Calculated properties

formula & system & method & remark & result \\
\hline
OH-terminated amorphous Al$_2$O$_3$ (7.2 OH nm⁻²) & reaction O-H* + GaCl3 → O-GaCl2* + HCl at a full inhibitor layer of (dimethylamino)trimethylsilane (bound by SiMe3(NMe2) + H* → SiC3H9* + C2H7N; 2.7 per nm²), less one molecule per cell,, surface cell area 1.11 nm², p = 10 Pa & transition-state theory on ωB97M-V//r2SCAN+rVV10 & not checked against measurements; from a constrained structure, not a true saddle; one patch of a glass that a learned potential made; the slab has a lower form; the true top may be higher; with estimated vibrations & activation energy for reaction out of the adsorbed state from the Arrhenius equation at 250 °C 1.36 eV; decadic logarithm of the rate coefficient in s⁻¹ for reaction out of the adsorbed state at 250 °C 0.0; log10 of the probability of reaction per gas-surface collision at 250 °C 0.0 \\
OH-terminated amorphous HfO$_2$ (6.7 OH nm⁻²) & reaction O-H* + Hf(NMe2)4 → O-Hf(NMe2)3* + HNMe2 (Hf(NMe2)4 = tetrakis(dimethylamido)hafnium) at a full inhibitor layer of (diethylamino)trimethylsilane (bound by SiMe3(NEt2) + H* → SiC3H9* + C4H11N; 2.5 per nm²), less one molecule per cell,, surface cell area 1.19 nm², p = 10 Pa & transition-state theory on HSE06-D3(BJ)//r2SCAN+rVV10 & not checked against measurements; from a constrained structure, not a true saddle; one patch of a glass that a learned potential made; the top may be a constrained point on the way into the layer; with estimated vibrations & activation energy for reaction out of the adsorbed state from the Arrhenius equation at 250 °C 0.26 eV; decadic logarithm of the rate coefficient in s⁻¹ for reaction out of the adsorbed state at 250 °C 9.6; log10 of the reverse rate constant in s⁻¹ at 250 °C 12.8; log10 of the probability of reaction per gas-surface collision at 250 °C 0.0 \\
dried amorphous SiO2, with strained, exposed Si and 1.4 free OH per nm² & reaction [C6H5N]H* + MoO2Cl2 → [C6H5N]MoO2Cl* + HCl at a full inhibitor layer of aniline (bound by aniline → C6H6N* + H*; 1.4 per nm²), 1.45 nm² cell, gas at 10 Pa & transition-state theory on r2SCAN+rVV10 & not checked against measurements; one patch of a glass that a learned potential made; the slab has a lower form; with estimated vibrations & activation energy for reaction out of the adsorbed state from the Arrhenius equation at 400 °C 1.28 eV; log10 of the forward prefactor in s⁻¹ at 400 °C, with the adsorbed state as the initial state 13.2; decadic logarithm of the rate coefficient in s⁻¹ for reaction out of the adsorbed state at 400 °C 3.6; log10 of the reverse rate constant in s⁻¹ at 400 °C 9.0; log10 of the probability of reaction per gas-surface collision at 400 °C -9.4 \\
bare W(110) & reaction Ti(NMe2)4 → C8H23N4Ti* + H* (by C-H scission; Ti(NMe2)4 = tetrakis(dimethylamido)titanium), 1.13 nm² cell, gas at 10 Pa & transition-state theory on optB88-vdW//r2SCAN+rVV10 & r2SCAN+rVV10 missed its lab check on sticking probabilities & activation energy for reaction out of the adsorbed state from the Arrhenius equation at 250 °C 0.30 eV; decadic logarithm of the rate coefficient in s⁻¹ for reaction out of the adsorbed state at 250 °C 10.2; log10 of the reverse rate constant in s⁻¹ at 250 °C 2.0; log10 of the probability of reaction per gas-surface collision at 250 °C 0.0 \\